1. (110) surface of silicon with every outermost atom terminated by a single hydrogen atom, etch step (*Si)(*SiH)Si(OH)2 + H2O(g) + H2O(g) → (*Si)Si(OH)3 + *SiH2 + H2O(g) (H2O breaking the Si-Si chain bond, with a second H2O as the proton's relay; once the site has reacted with 1 H2O), 1.25 nm² cell: transition-state theory on HSE06-D3(BJ)//r2SCAN+rVV10 (remark: r2SCAN+rVV10 missed its lab check on barriers) log10 of the rate constant in s⁻¹ for passage from the adsorbed state through the TS at 25 °C -19.9, log10 of the rate constant in s⁻¹ for passage from the adsorbed state through the TS at 250 °C -6.7, log10 of the rate constant in s⁻¹ for passage from the adsorbed state through the TS at 600 °C 0.4
2. hydroxylated wurtzite ZnO(10-10), with 3.0 terminal OH, 3.0 bridging OH and 3.0 H2O per nm², etch step *Zn + *OH + HF(g) → *Zn-F + H2O(g) (HF turning OH into H2O), 1.34 nm² cell: transition-state theory on r2SCAN+rVV10 (remark: not checked against measurements; the products lie above the transition state) log10 of the rate constant in s⁻¹ for passage from the adsorbed state through the TS at 25 °C 10.4, log10 of the rate constant in s⁻¹ for passage from the adsorbed state through the TS at 250 °C 11.3, log10 of the rate constant in s⁻¹ for passage from the adsorbed state through the TS at 600 °C 11.8
3. Ta(110) surface, no adsorbates or surface termination groups, reaction AlMe2(OiPr) → AlMe(OiPr)* + Me* (dissociative adsorption), 1.23 nm² cell: transition-state theory on RPBE//r2SCAN+rVV10 (remark: r2SCAN+rVV10 missed its lab check on barriers; a barrierless path may exist; a lower path may exist; the saddle may be that of another motion) common logarithm of the rate constant in s⁻¹ for the adsorbed reactant to cross the barrier at 100 °C 11.4, common logarithm of the rate constant in s⁻¹ for the adsorbed reactant to cross the barrier at 200 °C 11.7
4. otherwise clean InP(110), reaction CH3* → CH2* + H* (decomposition of an adsorbed fragment; the group's H moves to a surface P atom that is three or more bonds from its site, and its C atom bonds to a surface In atom that is two bonds from its site) at two bonded surface atoms (In-CH3 and P-H), 1.47 nm² cell: transition-state theory on rev-vdW-DF2//r2SCAN+rVV10 (remark: r2SCAN+rVV10 missed its lab check on barriers) decadic logarithm of the kinetic constant for passing over the barrier, k in s⁻¹, at 400 °C -6.6, decadic logarithm of the kinetic constant for passing over the barrier, k in s⁻¹, at 550 °C -3.2, decadic logarithm of the kinetic constant for passing over the barrier, k in s⁻¹, at 700 °C -0.7
5. OH-functionalized amorphous SiO2 (4.1 groups/nm²), reaction O-H* + SiMe2Cl2 → O-SiMe2Cl* + HCl (first ligand exchange), 1.45 nm² cell: transition-state theory on r2SCAN+rVV10 (remark: this method missed its lab check on barriers; one patch of a glass that a learned potential made) lg(k/s⁻¹) for passage over the barrier from the adsorbed state at 300 °C 0.5, lg(k/s⁻¹) for passage over the barrier from the adsorbed state at 400 °C 2.1
6. rutile TiO2 (110) with no adsorbates, reaction MeOH → OMe* + H* (dissociative adsorption), 1.15 nm² cell: transition-state theory on rev-vdW-DF2//r2SCAN+rVV10 (remark: r2SCAN+rVV10 missed its lab check on barriers; sensitive to the slab's thickness) common logarithm of the rate constant in s⁻¹ for the adsorbed reactant to cross the barrier at 100 °C 12.0
7. AlSb (110) surface, otherwise clean, reaction C2H5* + H* → C2H6(g) (recombinative desorption) at two top atoms that face each other across a trough (Al-C2H5 and Sb-H), 1.61 nm² cell: transition-state theory on RPBE//r2SCAN+rVV10 (remark: r2SCAN+rVV10 missed its lab check on barriers) decadic logarithm of the kinetic constant for passing over the barrier, k in s⁻¹, at 400 °C 5.5, decadic logarithm of the kinetic constant for passing over the barrier, k in s⁻¹, at 550 °C 6.8, decadic logarithm of the kinetic constant for passing over the barrier, k in s⁻¹, at 700 °C 7.7
8. (100) face of germanium in the 2×1 reconstruction, with each dimer passivated by one OH and one H and OH confined to one side of the row, etch step (*Ge)2(*GeH)Ge(OH) + HCl(g) → (*Ge)(*GeH)GeCl(OH) + *GeH (HCl breaking the Ge-Ge back bond), at the Ge that starts bonded to O at 1.80, Ge at 2.44, Ge at 2.45 and Ge at 2.52 Å, whose 2.45 Å bond breaks, 1.28 nm² cell: transition-state theory on HSE06-D3(BJ)//r2SCAN+rVV10 with a ωB97M-V cluster correction (remark: r2SCAN+rVV10 missed its lab check on barriers; a higher saddle may lie on the way; a lower path may exist; a proton is already shared or passed in the adsorbed state; the saddle covers only a later part of the step) log10 of the rate constant in s⁻¹ for passage from the adsorbed state through the TS at 25 °C -23.4, log10 of the rate constant in s⁻¹ for passage from the adsorbed state through the TS at 250 °C -7.4, log10 of the rate constant in s⁻¹ for passage from the adsorbed state through the TS at 600 °C 1.2